Calculated properties

MgZnO2, Pmc2₁ phase, with 12.5% of Zn replaced by Zr (2.6 × 10^21 cm^-3), non-SOC calculation, ordered alloy host at its undoped r2SCAN lattice constants, periodic neutral impurity array
functional: LAK on r2SCAN geometries
remark: not checked against measurements; the host is distorted throughout the cell; the valence band edge is ill-defined
shift on doping of the lowest level into which the valence band edge splits: -0.483 eV
spectral weight of the lowest level into which the valence band edge splits: 12 %
shift on doping of the second-lowest level into which the valence band edge splits: -0.066 eV
spectral weight of the second-lowest level into which the valence band edge splits: 45 %

Tl-substituted In2O3 (Ia-3, 1.56% of In atoms replaced, dopant density 4.8×10²⁰ cm⁻³), neutral dopant in a periodic supercell, site coordinated by 6 O, undoped r2SCAN lattice parameters, site symmetry 2, without SOC
functional: r2SCAN
remark: not checked against measurements; another form is close in energy, and other methods may prefer it
shift on doping of the lowest level into which the valence band edge splits: -0.008 eV
spectral weight of the lowest level into which the valence band edge splits: 80 %
shift on doping of the second-lowest level into which the valence band edge splits: 0.051 eV
spectral weight of the second-lowest level into which the valence band edge splits: 19 %

SiGe (F-43m) with Cd on 6.25% of the Ge sites (1.5×10²¹ cm⁻³), ordered alloy, periodic array of neutral dopants, at the undoped r2SCAN lattice, no spin-orbit coupling
functional: LAK on r2SCAN geometries
remark: not checked against measurements
shift on doping of the lowest level into which the valence band edge splits: -0.726 eV
spectral weight of the lowest level into which the valence band edge splits: 26 %
shift on doping of the second-lowest level into which the valence band edge splits: 0.540 eV
spectral weight of the second-lowest level into which the valence band edge splits: 71 %

yttrium-doped P6₃mc ZnO with 1.39% substitution on the zinc sublattice (5.9×10²⁰ dopant atoms/cm³), periodic charge-neutral doping, pristine r2SCAN lattice constants, SOC not included
functional: TASK on r2SCAN geometries
remark: not checked against measurements
shift on doping of the lowest level into which the valence band edge splits: -0.265 eV
spectral weight of the lowest level into which the valence band edge splits: 10 %
shift on doping of the second-lowest level into which the valence band edge splits: 0.019 eV
spectral weight of the second-lowest level into which the valence band edge splits: 85 %

c-SrTiO3:F (Pm-3m) with F_O on 4.17% of O sites, 2.1×10²¹ cm⁻³, periodic charge-neutral doping, pristine r2SCAN lattice constants, SOC not included
functional: LAK on r2SCAN geometries
remark: not checked against measurements; forms that distort the whole host were lower
shift on doping of the lowest level into which the valence band edge splits: -0.495 eV
spectral weight of the lowest level into which the valence band edge splits: 8 %
shift on doping of the second-lowest level into which the valence band edge splits: -0.372 eV
spectral weight of the second-lowest level into which the valence band edge splits: 14 %
shift on doping of the third-lowest level into which the valence band edge splits: -0.075 eV
spectral weight of the third-lowest level into which the valence band edge splits: 41 %

Zn2SnO4 (P4122) with 6.25% Sb substitution for Zn (1.5×10²¹ cm⁻³), neutral dopant in a periodic supercell, site coordinated by 4 O, undoped r2SCAN lattice parameters, site symmetry 2, without SOC
functional: r2SCAN
remark: not checked against measurements
shift on doping of the lowest level into which the valence band edge splits: -0.162 eV
spectral weight of the lowest level into which the valence band edge splits: 24 %
shift on doping of the second-lowest level into which the valence band edge splits: -0.067 eV
spectral weight of the second-lowest level into which the valence band edge splits: 11 %
shift on doping of the third-lowest level into which the valence band edge splits: 0.000 eV
spectral weight of the third-lowest level into which the valence band edge splits: 57 %

β-Ga2O3 (C2/m) containing Tl_Ga defects at 6.3×10²⁰ cm⁻³ (1.67% of all Ga sites), periodically repeated neutral dopants, site with 6 O neighbors and point symmetry m, r2SCAN lattice constants of the pristine host, no SOC
functional: LAK on r2SCAN geometries
remark: not checked against measurements; another form is close in energy, and other methods may prefer it
shift on doping of the lowest level into which the valence band edge splits: -0.126 eV
spectral weight of the lowest level into which the valence band edge splits: 13 %
shift on doping of the second-lowest level into which the valence band edge splits: 0.011 eV
spectral weight of the second-lowest level into which the valence band edge splits: 85 %

F-43m InAs containing 5.6×10²⁰ cm⁻³ of Sn_As defects (3.12% of As sites), neutral dopant repeated periodically, cell clamped at the dopant-free r2SCAN+rVV10 lattice, SO coupling ignored
functional: r2SCAN
remark: not checked against measurements
shift on doping of the lowest level into which the valence band edge splits: -0.457 eV
spectral weight of the lowest level into which the valence band edge splits: 18 %
shift on doping of the second-lowest level into which the valence band edge splits: 0.192 eV
spectral weight of the second-lowest level into which the valence band edge splits: 80 %

2H-MoSe2 (P63/mmc) with Si on 2.08% of the Se sites (6.7×10²⁰ cm⁻³), bulk layered crystal, periodic array of neutral dopants, at the undoped r2SCAN+rVV10 lattice, no spin-orbit coupling
functional: TASK on r2SCAN+rVV10 geometries
remark: not checked against measurements
shift on doping of the lowest level into which the valence band edge splits: -0.052 eV
spectral weight of the lowest level into which the valence band edge splits: 90 %
shift on doping of the second-lowest level into which the valence band edge splits: 0.965 eV
spectral weight of the second-lowest level into which the valence band edge splits: 8 %

P63mc AlN containing 3.0×10²¹ cm⁻³ of Te_N substitutional defects (6.25% of N sites), periodic charge-neutral doping, pristine r2SCAN lattice constants, SOC not included
functional: LAK on r2SCAN geometries
remark: not checked against measurements; the structure may be peculiar to so small a cell
shift on doping of the lowest level into which the valence band edge splits (majority spin): -0.870 eV
spectral weight of the lowest level into which the valence band edge splits (majority spin): 35 %
shift on doping of the second-lowest level into which the valence band edge splits (majority spin): 0.493 eV
spectral weight of the second-lowest level into which the valence band edge splits (majority spin): 56 %

GaN (P63mc) with Zr on 1.39% of the Ga sites (6.1×10²⁰ cm⁻³), periodic array of neutral dopants, at the undoped r2SCAN lattice, no spin-orbit coupling
functional: r2SCAN
remark: not checked against measurements
shift on doping of the lowest level into which the valence band edge splits: -0.374 eV
spectral weight of the lowest level into which the valence band edge splits: 8 %
shift on doping of the second-lowest level into which the valence band edge splits: -0.018 eV
spectral weight of the second-lowest level into which the valence band edge splits: 89 %

P63mc GaN containing 1.2×10²¹ cm⁻³ of Mn_Ga substitutional defects (2.78% of Ga sites), neutral dopant in a 3m configuration, repeated periodically, cell clamped at the dopant-free r2SCAN lattice, SO coupling ignored
functional: TASK on r2SCAN geometries
remark: not checked against measurements; the valence band edge is ill-defined
shift on doping of the lowest level into which the valence band edge splits (majority spin): -0.116 eV
spectral weight of the lowest level into which the valence band edge splits (majority spin): 77 %
shift on doping of the second-lowest level into which the valence band edge splits (majority spin): 1.116 eV
spectral weight of the second-lowest level into which the valence band edge splits (majority spin): 19 %

P-substituted In2O3 (Ia-3, 3.12% of In atoms replaced, dopant density 9.5×10²⁰ cm⁻³), neutral dopant in a periodic supercell, site coordinated by 6 O, undoped r2SCAN lattice parameters, site symmetry 2, without SOC
functional: HSE06 on r2SCAN geometries
remark: not checked against measurements
shift on doping of the lowest level into which the valence band edge splits: -0.338 eV
spectral weight of the lowest level into which the valence band edge splits: 9 %
shift on doping of the second-lowest level into which the valence band edge splits: -0.094 eV
spectral weight of the second-lowest level into which the valence band edge splits: 32 %
shift on doping of the third-lowest level into which the valence band edge splits: -0.048 eV
spectral weight of the third-lowest level into which the valence band edge splits: 21 %

cubic SrTiO3:H (Pm-3m) with H_O on 1.23% of O sites, 6.2×10²⁰ cm⁻³, periodic charge-neutral doping, pristine r2SCAN lattice constants, SOC not included
functional: LAK on r2SCAN geometries
remark: not checked against measurements
shift on doping of the lowest level into which the valence band edge splits: -0.249 eV
spectral weight of the lowest level into which the valence band edge splits: 12 %
shift on doping of the second-lowest level into which the valence band edge splits: -0.019 eV
spectral weight of the second-lowest level into which the valence band edge splits: 85 %

MgZnO2, Pmc2₁ phase, with 12.5% of Zn replaced by Ce (2.6 × 10^21 cm^-3), non-SOC calculation, ordered alloy host at its undoped r2SCAN lattice constants, periodic neutral impurity array
functional: LAK on r2SCAN geometries
remark: not checked against measurements
shift on doping of the lowest level into which the valence band edge splits (majority spin): -0.474 eV
spectral weight of the lowest level into which the valence band edge splits (majority spin): 9 %
shift on doping of the second-lowest level into which the valence band edge splits (majority spin): -0.084 eV
spectral weight of the second-lowest level into which the valence band edge splits (majority spin): 75 %

3C-SiC (F-43m) with Tl on 3.12% of the Si sites (1.5×10²¹ cm⁻³), periodic array of neutral dopants, at the undoped r2SCAN lattice, no spin-orbit coupling
functional: TASK on r2SCAN geometries
remark: not checked against measurements; its carriers are neither clearly free nor bound; the valence band edge is ill-defined
shift on doping of the lowest level into which the valence band edge splits (minority spin): -0.361 eV
spectral weight of the lowest level into which the valence band edge splits (minority spin): 46 %
shift on doping of the second-lowest level into which the valence band edge splits (minority spin): 0.385 eV
spectral weight of the second-lowest level into which the valence band edge splits (minority spin): 49 %

InGaZnO4:Ge (R3m, 25% substitution on the Zn site, [Ge] = 3.1×10²¹ cm⁻³), periodically doped crystal, Ga and Zn segregated by layer, neutral dopants in a C_s configuration, cell held at the pristine r2SCAN size and shape, no spin-orbit interaction
functional: HSE06 on r2SCAN geometries
remark: not checked against measurements; the host is distorted throughout the cell; the valence band edge is ill-defined
shift on doping of the lowest level into which the valence band edge splits: -1.132 eV
spectral weight of the lowest level into which the valence band edge splits: 10 %
shift on doping of the second-lowest level into which the valence band edge splits: -0.332 eV
spectral weight of the second-lowest level into which the valence band edge splits: 14 %
shift on doping of the third-lowest level into which the valence band edge splits: 0.101 eV
spectral weight of the third-lowest level into which the valence band edge splits: 10 %

BAs (F-43m) with 3.12% of the B atoms replaced by Cd (1.1×10²¹ cm⁻³), periodic charge-neutral doping, pristine r2SCAN lattice constants, SOC not included
functional: r2SCAN
remark: not checked against measurements
shift on doping of the lowest level into which the valence band edge splits: -0.825 eV
spectral weight of the lowest level into which the valence band edge splits: 26 %
shift on doping of the second-lowest level into which the valence band edge splits: 0.364 eV
spectral weight of the second-lowest level into which the valence band edge splits: 70 %

Ge (Fd-3m) with Zn on 0.781% of the Ge sites (3.4×10²⁰ cm⁻³), periodic array of neutral dopants, at the undoped r2SCAN lattice, no spin-orbit coupling, conduction band edge taken at L
functional: TASK on r2SCAN geometries
remark: not checked against measurements
shift on doping of the lowest level into which the valence band edge splits: -0.549 eV
spectral weight of the lowest level into which the valence band edge splits: 10 %
shift on doping of the second-lowest level into which the valence band edge splits: 0.141 eV
spectral weight of the second-lowest level into which the valence band edge splits: 89 %

F-43m ZnSe containing 6.9×10²⁰ cm⁻³ of Cu_Zn defects (3.12% of Zn sites), periodic charge-neutral doping, pristine r2SCAN lattice constants, SOC not included
functional: TASK on r2SCAN geometries
remark: not checked against measurements; its carriers are neither clearly free nor bound; the valence band edge is ill-defined
shift on doping of the lowest level into which the valence band edge splits (minority spin): -0.300 eV
spectral weight of the lowest level into which the valence band edge splits (minority spin): 35 %
shift on doping of the second-lowest level into which the valence band edge splits (minority spin): 0.279 eV
spectral weight of the second-lowest level into which the valence band edge splits (minority spin): 64 %

P63mc GaN containing 1.2×10²¹ cm⁻³ of Sb_N substitutional defects (2.78% of N sites), periodic charge-neutral doping, pristine r2SCAN lattice constants, SOC not included
functional: LAK on r2SCAN geometries
remark: not checked against measurements
shift on doping of the lowest level into which the valence band edge splits: -0.152 eV
spectral weight of the lowest level into which the valence band edge splits: 77 %
shift on doping of the second-lowest level into which the valence band edge splits: 1.183 eV
spectral weight of the second-lowest level into which the valence band edge splits: 16 %

MgZnO2, Pmc2₁ phase, with 12.5% of Mg replaced by Zr (2.6 × 10^21 cm^-3), ordered (non-random) alloy, ordered array of neutral dopants, undoped-host r2SCAN cell, site point group Cs, SOC off
functional: HSE06 on r2SCAN geometries
remark: not checked against measurements; the host is distorted throughout the cell; another form is close in energy, and other methods may prefer it
shift on doping of the lowest level into which the valence band edge splits: -0.449 eV
spectral weight of the lowest level into which the valence band edge splits: 32 %
shift on doping of the second-lowest level into which the valence band edge splits: 0.018 eV
spectral weight of the second-lowest level into which the valence band edge splits: 41 %

AlN (P63mc) with Se on 1.39% of the N sites (6.7×10²⁰ cm⁻³), periodic array of neutral dopants, at the undoped r2SCAN lattice, site symmetry m, no spin-orbit coupling
functional: TASK on r2SCAN geometries
remark: not checked against measurements
shift on doping of the lowest level into which the valence band edge splits (majority spin): -0.340 eV
spectral weight of the lowest level into which the valence band edge splits (majority spin): 9 %
shift on doping of the second-lowest level into which the valence band edge splits (majority spin): 0.026 eV
spectral weight of the second-lowest level into which the valence band edge splits (majority spin): 89 %

F-43m CdTe containing 4.5×10²⁰ cm⁻³ of Cu_Cd defects (3.12% of Cd sites), neutral dopant repeated periodically, cell clamped at the dopant-free r2SCAN+rVV10 lattice, SO coupling ignored
functional: r2SCAN
remark: not checked against measurements
shift on doping of the lowest level into which the valence band edge splits: -0.405 eV
spectral weight of the lowest level into which the valence band edge splits: 12 %
shift on doping of the second-lowest level into which the valence band edge splits: 0.127 eV
spectral weight of the second-lowest level into which the valence band edge splits: 86 %

Zn2SnO4 (P4122) with Ce on 25% of the Sn sites (3.1×10²¹ cm⁻³), periodic array of neutral dopants, at the undoped r2SCAN lattice, no spin-orbit coupling
functional: TASK on r2SCAN geometries
remark: not checked against measurements
shift on doping of the lowest level into which the valence band edge splits: -0.070 eV
spectral weight of the lowest level into which the valence band edge splits: 38 %
shift on doping of the second-lowest level into which the valence band edge splits: -0.010 eV
spectral weight of the second-lowest level into which the valence band edge splits: 22 %
shift on doping of the third-lowest level into which the valence band edge splits: 0.085 eV
spectral weight of the third-lowest level into which the valence band edge splits: 34 %

β-Ga2O3:I (C2/m) with [I] = 3.2×10²¹ cm⁻³ (5.56% of the O sites), supercell with periodic neutral dopants, site neighbouring 3 Ga with 1 at tetrahedral sites, lattice constants from r2SCAN for the undoped host, no spin-orbit
functional: HSE06 on r2SCAN geometries
remark: not checked against measurements; the valence band edge is ill-defined
shift on doping of the lowest level into which the valence band edge splits: -0.262 eV
spectral weight of the lowest level into which the valence band edge splits: 53 %
shift on doping of the second-lowest level into which the valence band edge splits: 1.293 eV
spectral weight of the second-lowest level into which the valence band edge splits: 23 %

P63mc 4H-SiC with 1.56% substitution of Si by Be (7.6×10²⁰ cm⁻³), ordered neutral h-site dopants, 4 C neighbors, undoped-host lattice (r2SCAN), site sym. 3m, w/o SOC
functional: LAK on r2SCAN geometries
remark: not checked against measurements; another form is close in energy, and other methods may prefer it; its carriers are neither clearly free nor bound; the valence band edge is ill-defined
shift on doping of the lowest level into which the valence band edge splits (minority spin): -0.161 eV
spectral weight of the lowest level into which the valence band edge splits (minority spin): 51 %
shift on doping of the second-lowest level into which the valence band edge splits (minority spin): 0.361 eV
spectral weight of the second-lowest level into which the valence band edge splits (minority spin): 48 %

R3m phase of InGaZnO4 with sulfur impurities occupying 1.56% of the oxygen lattice sites (7.7×10²⁰ per cm³), Ga–Zn layer-segregated crystal, periodically repeated neutral dopant, 3m-symmetric site next to 1 Ga and 3 Zn, fixed undoped r2SCAN cell, no spin–orbit coupling
functional: LAK on r2SCAN geometries
remark: not checked against measurements; another form is close in energy, and other methods may prefer it
shift on doping of the lowest level into which the valence band edge splits: -0.186 eV
spectral weight of the lowest level into which the valence band edge splits: 38 %
shift on doping of the second-lowest level into which the valence band edge splits: 0.172 eV
spectral weight of the second-lowest level into which the valence band edge splits: 55 %

BP (F-43m) with Mg on 6.25% of the B sites (2.7×10²¹ cm⁻³), periodic array of neutral dopants, at the undoped r2SCAN lattice, no spin-orbit coupling
functional: TASK on r2SCAN geometries
remark: not checked against measurements
shift on doping of the lowest level into which the valence band edge splits: -1.268 eV
spectral weight of the lowest level into which the valence band edge splits: 23 %
shift on doping of the second-lowest level into which the valence band edge splits: 0.548 eV
spectral weight of the second-lowest level into which the valence band edge splits: 71 %

In2O3 (Ia-3) at a substitutional Br doping level of 1.9×10²¹/cm³ (4.17% of O positions), periodic charge-neutral doping, pristine r2SCAN lattice constants, SOC not included
functional: LAK on r2SCAN geometries
remark: not checked against measurements
shift on doping of the lowest level into which the valence band edge splits: -0.084 eV
spectral weight of the lowest level into which the valence band edge splits: 8 %
shift on doping of the second-lowest level into which the valence band edge splits: -0.032 eV
spectral weight of the second-lowest level into which the valence band edge splits: 64 %
shift on doping of the third-lowest level into which the valence band edge splits: 0.058 eV
spectral weight of the third-lowest level into which the valence band edge splits: 8 %

zinc-blende SiC (3C, F-43m) with 6.25% Zn substitution on the C sublattice (3.0×10²¹ dopants/cm³), periodic charge-neutral doping, pristine r2SCAN lattice constants, SOC not included
functional: HSE06 on r2SCAN geometries
remark: not checked against measurements; the valence band edge is ill-defined
shift on doping of the lowest level into which the valence band edge splits (majority spin): -0.553 eV
spectral weight of the lowest level into which the valence band edge splits (majority spin): 64 %
shift on doping of the second-lowest level into which the valence band edge splits (majority spin): 1.671 eV
spectral weight of the second-lowest level into which the valence band edge splits (majority spin): 29 %

Si3Ge (P-4m2) with V on 6.25% of the Ge sites (7.5×10²⁰ cm⁻³), ordered alloy, periodic array of neutral dopants, at the undoped r2SCAN lattice, no spin-orbit coupling
functional: r2SCAN
remark: not checked against measurements
shift on doping of the lowest level into which the valence band edge splits (majority spin): -0.235 eV
spectral weight of the lowest level into which the valence band edge splits (majority spin): 78 %
shift on doping of the second-lowest level into which the valence band edge splits (majority spin): 1.020 eV
spectral weight of the second-lowest level into which the valence band edge splits (majority spin): 9 %
shift on doping of the third-lowest level into which the valence band edge splits (majority spin): 1.220 eV
spectral weight of the third-lowest level into which the valence band edge splits (majority spin): 9 %